AlB5N6 (R32, No. 155), -1.6% uniaxial strain along [11-20] / PBE+D3(BJ) / hole effective mass (harmonic mean over directions): 1.671 m0 / energy relative to the unstrained structure: 3.456 meV/atom / uniaxial tensile stress (negative in compression): -6.941 GPa
Ge3Si3N8 (P31c), +3% biaxial strain in the (0001) plane / DFT-PBEsol (remark: doubtful) / hole effective mass (harmonic mean over directions): 1.266 m0
ordered Al0.5Ga0.5F3 (R-3, No. 148), +1.5% biaxial strain in the (0001) plane / DFT-PBE / calculated band gap Eg: 5.66 eV
PtPI, 2D sheet / DFT (r2SCAN) (remark: doubtful) / CBM depth below vacuum: 3.96 eV
Zn2SO4 (P2/c, No. 13) / PBE+D3(BJ) / bulk modulus K: 52 GPa
TiSiO4 (I-4), on the lattice of SnSiO4 / DFT-PBE / lowest ω_opt(Γ) (< 0 if imaginary): 84.13 cm-1 / average ε∞: 2.725
CuPt-ordered In0.5Ga0.5Sb (R3m, No. 160), -2% biaxial strain in the (0001) plane / DFT (LDA) / lowest ω_opt(Γ) (< 0 if imaginary): 34.34 cm-1
SnCrTe3, 2D sheet, on the lattice of GeCrTe3 / DFT-PBE / D(E) averaged from about 0.2 eV below to about 0.2 eV above EF: 0.211 states/eV per atom / spin polarization P close to the Fermi level: -40.11 % / highest spin moment of any atom: 2.911 Bohr magnetons